Formula  System  Method  Remark  Result
W (110), bare  reaction HfCp(NMe2)3 → Hf(C5H5)(NMe2)2* + NMe2* (HfCp(NMe2)3 = (cyclopentadienyl)tris(dimethylamido)hafnium) at a full inhibitor layer of aniline (bound by aniline → C6H6N* + ½ H2; 2.7 per nm²), supercell area 1.48 nm², p_gas = 10 Pa  transition-state theory on r²SCAN+rVV10  not checked against measurements; a structure isn't fully relaxed; from a constrained structure, not a true saddle; with estimated vibrations  lg(A/s⁻¹) for the forward reaction of the adsorbed reactant, T = 250 °C 8.2; log10 k_fwd (k_fwd in s⁻¹, adsorbed reactant) at 250 °C -30.5
a-Al2O3 slab with 7.2 surface OH per nm²  reaction O-[C8H11O2Si]* + MoO2Cl2 → O-MoO2Cl* + [C8H11O2Si]Cl at a full inhibitor layer of trimethoxy(phenyl)silane (bound by SiPh(OMe)3 + H* → SiC8H11O2* + CH4O; 1.8 per nm²), less one molecule per cell,, supercell area 1.11 nm², p_gas = 10 Pa  transition-state theory on r²SCAN+rVV10  not checked against measurements; from a constrained structure, not a true saddle; one patch of a glass that a learned potential made; the slab has a lower form; the true top may be higher; with estimated vibrations  lg(A/s⁻¹) for the forward reaction of the adsorbed reactant, T = 400 °C 13.2
Cu (111), bare  reaction [C6H6N]* + AlEt3 → Et* + [C6H6N]AlEt2 (AlEt3 = triethylaluminium) at a full inhibitor layer of aniline (bound by aniline → C6H6N* + ½ H2; 5.4 per nm²), less one molecule per cell,, supercell area 1.48 nm², p_gas = 10 Pa  transition-state theory on r²SCAN+rVV10  not checked against measurements; a lower path may exist; from a constrained structure, not a true saddle; with estimated vibrations  lg(A/s⁻¹) for the forward reaction of the adsorbed reactant, T = 250 °C 11.7; log10 k_fwd (k_fwd in s⁻¹, adsorbed reactant) at 250 °C -11.8
a-SiO2 slab with 4.1 surface OH per nm²  reaction O-[C3H9Si]* + Ru(acac)3 → O-Ru(acac)2* + [C3H9Si]acac (Ru(acac)3 = tris(acetylacetonato)ruthenium) at a full inhibitor layer of (dimethylamino)trimethylsilane (bound by SiMe3(NMe2) + H* → SiC3H9* + C2H7N; 2.8 per nm²), less one molecule per cell,, supercell area 1.45 nm², p_gas = 10 Pa  transition-state theory on r²SCAN+rVV10  not checked against measurements; a higher saddle may lie on the way; crowded by its periodic images; one patch of a glass that a learned potential made; the slab has a lower form; with estimated vibrations  lg(A/s⁻¹) for the forward reaction of the adsorbed reactant, T = 250 °C 11.0; log10 k_fwd (k_fwd in s⁻¹, adsorbed reactant) at 250 °C -21.1
Ru (10-10), bare  reaction [C5H14NSi]* + HfCl4 → Cl* + [C5H14NSi]HfCl3* at a full inhibitor layer of (dimethylamino)trimethylsilane (bound by SiMe3(NMe2) → SiC5H14N* + ½ H2; 2.2 per nm²), supercell area 0.92 nm², p_gas = 10 Pa  transition-state theory on r²SCAN+rVV10  not checked against measurements; from a constrained structure, not a true saddle; its electronic state is in doubt; r2SCAN+rVV10's magnetism here may be an artefact; with estimated vibrations  lg(A/s⁻¹) for the forward reaction of the adsorbed reactant, T = 250 °C 13.1; log10 k_fwd (k_fwd in s⁻¹, adsorbed reactant) at 250 °C 8.0
a-HfO2 slab with 6.7 surface OH per nm²  reaction [C5H7O2]* + MoCl5 → Cl* + [C5H7O2]MoCl4* at a full inhibitor layer of acetylacetone (enol) (bound by Hacac + OH* → C5H7O2* + H2O; 3.3 per nm²), supercell area 1.19 nm², p_gas = 10 Pa  transition-state theory on r²SCAN+rVV10  not checked against measurements; an electron may have moved between the precursor and the surface; one patch of a glass that a learned potential made; the adsorbed precursor is ionized, so this holds only at about one per cell; with estimated vibrations  lg(A/s⁻¹) for the forward reaction of the adsorbed reactant, T = 400 °C 10.5; log10 k_fwd (k_fwd in s⁻¹, adsorbed reactant) at 400 °C -0.1
TiN (100), bare  reaction Mo(cht)(CO)3 → Mo(cht)(CO)2* + CO* (Mo(cht)(CO)3 = tricarbonyl(cycloheptatriene)molybdenum) at a full inhibitor layer of pyridine (bound by pyridine → C5H4N* + ½ H2; 4.5 per nm²), supercell area 1.78 nm², p_gas = 10 Pa  transition-state theory on r²SCAN+rVV10  not checked against measurements; from a constrained structure, not a true saddle; its electronic state is in doubt; with estimated vibrations  lg(A/s⁻¹) for the forward reaction of the adsorbed reactant, T = 250 °C 10.8; log10 k_fwd (k_fwd in s⁻¹, adsorbed reactant) at 250 °C -52.3
amorphous MoO3 with 4.1 OH per nm² (a model of molybdenum's native oxide)  reaction O-[C4H12NSi]* + MoCl5 → O-MoCl4* + [C4H12NSi]Cl at a full inhibitor layer of bis(dimethylamino)dimethylsilane (bound by SiMe2(NMe2)2 + H* → SiC4H12N* + C2H7N; 2.0 per nm²), less one molecule per cell,, 1.46 nm² cell, gas at 10 Pa  transition-state theory on r²SCAN+rVV10  not checked against measurements; an unconfirmed saddle; one patch of a glass that a learned potential made; with estimated vibrations  lg(A/s⁻¹) for the forward reaction of the adsorbed reactant, T = 400 °C 13.2; log10 k_fwd (k_fwd in s⁻¹, adsorbed reactant) at 400 °C 0.1
(0001) surface of β-Si3N4 with 6.0 OH and 6.0 NH groups per square nanometre  reaction O-[C4H12NSi]* + MoCl5 → O-MoCl4* + [C4H12NSi]Cl at a full inhibitor layer of bis(dimethylamino)dimethylsilane (bound by SiMe2(NMe2)2 + H* → SiC4H12N* + C2H7N; 2.0 per nm²), supercell area 1.50 nm², p_gas = 10 Pa  transition-state theory on r²SCAN+rVV10  not checked against measurements; an unconfirmed saddle; the slab has a lower form; with estimated vibrations  lg(A/s⁻¹) for the forward reaction of the adsorbed reactant, T = 400 °C 12.2; log10 k_fwd (k_fwd in s⁻¹, adsorbed reactant) at 400 °C -14.3
Si0.5Ge0.5(100) whose mixed Si-Ge dimers bear OH on Si and H on Ge, on alternating sides of the row  reaction O-[C3H9Si]* + MoCl5 → O-MoCl4* + [C3H9Si]Cl at a full inhibitor layer of (dimethylamino)trimethylsilane (bound by SiMe3(NMe2) + H* → SiC3H9* + C2H7N; 3.3 per nm²), less one molecule per cell,, supercell area 1.22 nm², p_gas = 10 Pa  transition-state theory on r²SCAN+rVV10  not checked against measurements; an electron may have moved between the precursor and the surface; one random arrangement of the alloy; with estimated vibrations  lg(A/s⁻¹) for the forward reaction of the adsorbed reactant, T = 400 °C 11.6; log10 k_fwd (k_fwd in s⁻¹, adsorbed reactant) at 400 °C -5.6
bare Rh(111)  reaction [C4H9S]* + Ru(EtCp)2 → EtCp* + [C4H9S]Ru(EtCp) (Ru(EtCp)2 = bis(ethylcyclopentadienyl)ruthenium) at a full inhibitor layer of butanethiol (bound by BuSH → C4H9S* + ½ H2; 7.0 per nm²), 0.99 nm² cell, gas at 10 Pa  transition-state theory on r²SCAN+rVV10  not checked against measurements; a structure isn't fully relaxed; a surface atom is drawn up, over an unknown barrier; an inhibitor lifts off the surface, over an unknown barrier; from a constrained structure, not a true saddle; r2SCAN+rVV10's magnetism here may be an artefact; with estimated vibrations  lg(A/s⁻¹) for the forward reaction of the adsorbed reactant, T = 250 °C 13.0; log10 k_fwd (k_fwd in s⁻¹, adsorbed reactant) at 250 °C -37.7
Si(110), with one H on each top Si atom  reaction RuCp2 → Ru(C5H5)* + C5H5* (opening one of the surface's Si-Si bonds; RuCp2 = bis(cyclopentadienyl)ruthenium), 1.25 nm² cell, gas at 10 Pa  transition-state theory on r²SCAN+rVV10  this method missed its lab check on sticking probabilities; from a constrained structure, not a true saddle; with estimated vibrations  lg(A/s⁻¹) for the forward reaction of the adsorbed reactant, T = 250 °C 13.2; log10 k_fwd (k_fwd in s⁻¹, adsorbed reactant) at 250 °C -18.2
AlN(0001), with NH2 on three in four of the top Al atoms and NH3 on the rest, carrying the product of N-H* + Ru(EtCp)(NC4H4) → N-Ru(EtCp)* + pyrrole  reaction Ru(EtCp)* + H2 → RuH* + EtCpH, supercell area 1.00 nm², p_gas = 10 Pa  transition-state theory on r²SCAN+rVV10  not checked against measurements; a higher saddle may lie on the way; the polar slab has an unscreened field; the precursor's own reaction is doubtful; with estimated vibrations  lg(A/s⁻¹) for the forward reaction of the adsorbed reactant, T = 250 °C 10.2; log10 k_fwd (k_fwd in s⁻¹, adsorbed reactant) at 250 °C -0.8
bare Co(0001)  reaction Hf(NMe2)4 → Hf(NMe2)3* + NMe2* (Hf(NMe2)4 = tetrakis(dimethylamido)hafnium) at a full inhibitor layer of butanal (bound by butanal → C4H7O* + ½ H2; 6.1 per nm²), 1.47 nm² cell, gas at 10 Pa  transition-state theory on r²SCAN+rVV10  not checked against measurements; a structure isn't fully relaxed; from a constrained structure, not a true saddle; with estimated vibrations  lg(A/s⁻¹) for the forward reaction of the adsorbed reactant, T = 250 °C 9.9; log10 k_fwd (k_fwd in s⁻¹, adsorbed reactant) at 250 °C -46.3
bare Mo(110)  reaction Si(OH)(OtBu)3 → Si(OH)(OtBu)2* + OtBu* (Si(OH)(OtBu)3 = tris(tert-butoxy)(hydroxy)silane) at a full inhibitor layer of aniline (bound by aniline → C6H6N* + ½ H2; 2.6 per nm²), 1.54 nm² cell, gas at 10 Pa  transition-state theory on r²SCAN+rVV10  not checked against measurements; from a constrained structure, not a true saddle; with estimated vibrations  lg(A/s⁻¹) for the forward reaction of the adsorbed reactant, T = 250 °C 11.8; log10 k_fwd (k_fwd in s⁻¹, adsorbed reactant) at 250 °C -36.6
a-Ta2O5 slab with 4.7 surface OH per nm²  reaction O-H* + MoCl5 → O-MoCl4* + HCl at a full inhibitor layer of butanethiol (bound by BuSH + OH* → C4H9S* + H2O; 3.1 per nm²), less one molecule per cell,, supercell area 1.27 nm², p_gas = 10 Pa  transition-state theory on r²SCAN+rVV10  not checked against measurements; from a constrained structure, not a true saddle; one patch of a glass that a learned potential made; the products lie above the transition state; the slab has a lower form; with estimated vibrations  lg(A/s⁻¹) for the forward reaction of the adsorbed reactant, T = 400 °C 13.5; log10 k_fwd (k_fwd in s⁻¹, adsorbed reactant) at 400 °C 9.7